compound	space group	case	method	remark	result
orthorhombic AlGaInP3	Cmc21, No. 36	(110) surface plane, 7.7 Å slab	HISS	-	computed band gap 2.79 eV
orthorhombic Zn3S2Te	Imm2, No. 44	-	PBEsol	without LO-TO splitting	top optical phonon 316 cm⁻¹
Mo4C3Si	Pmm2	neutral Si-on-C antisite (site 3 of 3), 32-atom cell	r²SCAN+SOC	-	density of states within about 0.4 eV of the Fermi level 0.355 states/eV per atom
orthorhombic Cu6Au5Mn	Immm, No. 71	(001) surface plane, 11.8 Å slab	HSE06	doubtful: it includes the strain energy of another functional's geometry	surface energy 1.13 J/m²
rhombohedral In4NiPt2	R-3m, No. 166	(10-11) surface plane, 3.6 Å slab	r2SCAN	-	mean distance to the nearest neighbour 2.642 Å; distance between the film's outermost nuclei 2.011 Å; shortest distance between two atoms 2.595 Å
trigonal Pt2HfS3Se3	P3m1, No. 156	Br-for-S substitution (site 1 of 3), substitution level 1/12	rVV10	-	substitution energy 0.77 eV
tetragonal SnV8	I4/mmm, No. 139	-	r2SCAN	-	density of states within about 0.2 eV of the Fermi level 1.129 states/eV per atom
tetragonal AgPd2Sr2	P4/mbm, No. 127	(100) surface plane, 7.4 Å slab	TM	-	work function 2.56 eV
ZnAl3	C2/m	(010) surface, 7.0 Å film	PBEsol	-	work function 4.11 eV
orthorhombic NiRuSi	Pnma, No. 62	-	r²SCAN+rVV10	-	energy of formation -0.54 eV per atom
monoclinic Cd5SSe4	Cm, No. 8	Zn-for-Cd substitution (site 1 of 5), substitution level 1/15	HSE06	-	computed widest gap near the Fermi level 1.623 eV; computed gap between filled and empty levels 1.623 eV
trigonal HgCdMg2Te4	P3m1, No. 156	-	SOGGA	-	mean electron mass 0.06 electron masses